{"compound": "Nb5Cu", "space_group": "P4/mmm", "method": "hybrid DFT (HSE06)", "frequency of the lowest Γ-point optical mode (negative values denote imaginary frequencies) [cm-1]": 75.41}